Formula  Symmetry  System  Theory  Remark  Result
WS3  Pm-3m, cubic  vanadium substitutional on tungsten, 1/8 substitution  r2SCAN meta-GGA  doubtful  net spin moment of the cell 0.999 μB
Sc5In2N7  C2/m, monoclinic  neutral vacant scandium site (Va_Sc) (site 2 of 3), simulation box of 42 atoms  DFT (PBE)  doubtful: the moment doesn't fit the electron count, so bands are partly filled on this k-mesh  net spin moment of the cell 0.628 μB; largest spin moment on one atom 0.052 μB
Al2AsSb  R3m  neutral Al vacancy (next to 1 As and 3 Sb), 28-atom cell  rSCAN  doubtful  net spin moment of the cell 1.081 μB
Al3PSb2  I-4m2, tetragonal  selenium substitutional on phosphorus (Se_P), 1/5 substitution  SCAN  doubtful  net spin moment of the cell 0.317 μB; largest spin moment on one atom 0.011 μB
ordered Cd0.4Zn0.6S0.6Te0.4  R3m, rhombohedral  antimony substitutional on tellurium (Sb_Te) (site 2 of 2), 1/8 substitution  optB86b-vdW  doubtful: the moment doesn't fit the electron count, so bands are partly filled on this k-mesh  net spin moment of the cell 0.556 μB; largest spin moment on one atom 0.115 μB
Zn3S2Se  P21  P substituting for S (site 1 of 2), 1 in 8  SCAN  doubtful  net spin moment of the cell 0.330 μB; largest spin moment on one atom 0.074 μB
GaAlN2  P3m1  neutral Ga-on-N antisite (next to 3 Al and 1 Ga), 36-atom cell  DFT (PBE)  -  net spin moment of the cell 2 μB; largest spin moment on one atom 0.417 μB
HfSiO4  Cmmm  Ag substituting for Si, 1 in 4  DFT (PBEsol)  doubtful: the moment doesn't fit the electron count, so bands are partly filled on this k-mesh  net spin moment of the cell 1.328 μB; largest spin moment on one atom 0.299 μB
ordered Hf0.5Zr0.5S2  P-3m1, trigonal  arsenic substitutional on sulfur (As_S) (site 2 of 4), 1/24 substitution  DFT-LDA  doubtful  net spin moment of the cell 0.008 μB; largest spin moment on one atom 0.002 μB
alpha-quartz GeO2  P3221, trigonal  indium substitutional on germanium (In_Ge), 11.1% In-doped  DFT (PBE)  -  net spin moment of the cell 1 μB; largest spin moment on one atom 0.154 μB
ordered Cs0.75Rb0.25Br0.5I0.5  R-3m, rhombohedral  neutral vacant bromine site (Va_Br), simulation box of 32 atoms  DFT (PBE)  -  net spin moment of the cell 0.976 μB; largest spin moment on one atom 0.012 μB
TiO2  Pnma  Sc substituting for Ti, 1 in 8  DFT (PBEsol)  -  net spin moment of the cell 1 μB; largest spin moment on one atom 0.104 μB
ordered Ge1.5Si1.5N4  P-6, hexagonal  carbon substitutional on nitrogen (C_N) (next to 3 Si), 12.5% C-doped  r2SCAN meta-GGA  doubtful  net spin moment of the cell 0.111 μB; largest spin moment on one atom 0.051 μB
MgInAlO4  R3m, rhombohedral  lead substitutional on aluminum (Pb_Al), 1/4 substitution  DFT (PBEsol)  doubtful  net spin moment of the cell 0.120 μB; largest spin moment on one atom 0.017 μB
Ag2Nb2N3F3  C2, monoclinic  cobalt substitutional on silver (Co_Ag) (next to 3 F and 2 N), 25% Co-doped  PBEsol+U  -  net spin moment of the cell 2 μB; largest spin moment on one atom 1.953 μB
MgZn3O4  Pm-3m  P substituting for O (next to 2 Mg and 4 Zn), 1 in 16  r2SCAN meta-GGA  doubtful: the moment doesn't fit the electron count, so bands are partly filled on this k-mesh  net spin moment of the cell 0.852 μB; largest spin moment on one atom 0.165 μB
NaH2As3O9  P-1  neutral H vacancy (site 2 of 2), 30-atom cell  r2SCAN meta-GGA  -  net spin moment of the cell 1 μB; largest spin moment on one atom 0.568 μB
H12CrN4Cl2I  C2/m, monoclinic  neutral antisite nitrogen on the chlorine sublattice (N_Cl), simulation box of 40 atoms  DFT-LDA  -  net spin moment of the cell 4 μB; largest spin moment on one atom 3.120 μB
ordered Ta1.5Nb0.5O5  Pmm2, orthorhombic  rhenium substitutional on tantalum (Re_Ta) (7-fold site), 1/6 substitution  DFT (PBEsol)  doubtful: the moment doesn't fit the electron count, so bands are partly filled on this k-mesh  net spin moment of the cell 1.333 μB; largest spin moment on one atom 0.815 μB
YSc2InN4  I-4m2  Ti substituting for Sc (site 2 of 2), 25% Ti  DFT (PBE)  doubtful  net spin moment of the cell 0.189 μB; largest spin moment on one atom 0.086 μB
SnGe2Si3N8  C2  neutral Si vacancy (site 2 of 2), 28-atom cell  DFT-LDA  -  net spin moment of the cell 3.999 μB; largest spin moment on one atom 0.297 μB
K3P  P63/mmc  neutral P vacancy, 24-atom cell  DFT (PBE)  doubtful: the moment doesn't fit the electron count, so bands are partly filled on this k-mesh  net spin moment of the cell 0.751 μB; largest spin moment on one atom 0.080 μB
ilmenite CdTiO3  R-3  N substituting for O, 16.7% N  DFT (PBEsol)  -  net spin moment of the cell 1 μB; largest spin moment on one atom 0.471 μB
ordered LiTa0.5Nb0.5O3  R3, rhombohedral  neutral vacant lithium site (Va_Li) (site 1 of 2), simulation box of 40 atoms  DFT (PBEsol)  -  net spin moment of the cell 1 μB; largest spin moment on one atom 0.113 μB
AlVSe4  I-4, tetragonal  molybdenum substitutional on vanadium (Mo_V), 1/5 substitution  DFT (PBEsol)  doubtful: the moment doesn't fit the electron count, so bands are partly filled on this k-mesh  net spin moment of the cell 0.704 μB; largest spin moment on one atom 0.373 μB
rock-salt PbSe  Fm-3m  neutral Pb interstitial, 32-atom cell  DFT (PBEsol)  doubtful  net spin moment of the cell 0.441 μB; largest spin moment on one atom 0.025 μB
rhombohedral Al4C3  -  neutral vacant carbon site (Va_C) (6-fold site), 49-atom supercell at +1.5% (0001) epitaxial strain  DFT-LDA  -  net spin moment of the cell 2 μB; largest spin moment on one atom 0.218 μB
Ga5AlN6  P3m1  Si substituting for N (site 6 of 6), 5.56% Si  DFT (PBEsol)  doubtful: the moment doesn't fit the electron count, so bands are partly filled on this k-mesh  net spin moment of the cell 0.751 μB; largest spin moment on one atom 0.137 μB
CrAlO2Cl2  Pmm2, orthorhombic  nitrogen substitutional on oxygen (N_O) (site 2 of 2), 25% N-doped  r2SCAN+rVV10  -  net spin moment of the cell 5 μB; largest spin moment on one atom 2.644 μB
Janus SnSSe  -  phosphorus substitutional on selenium (P_Se), +0.75% equibiaxial strain parallel to (0001), P doping level 16.7%  DFT-LDA  doubtful  net spin moment of the cell 0.000 μB; largest spin moment on one atom 0.000 μB
Ga2AlAs2Sb  Cm  neutral As-on-Al antisite (site 1 of 2), 36-atom cell  HSE06+D3(BJ)  -  net spin moment of the cell 0.000 μB; largest spin moment on one atom 0.000 μB
MnS  R-3m  neutral S interstitial, 28-atom cell  r2SCAN meta-GGA  -  net spin moment of the cell 0.000 μB; largest spin moment on one atom 4.225 μB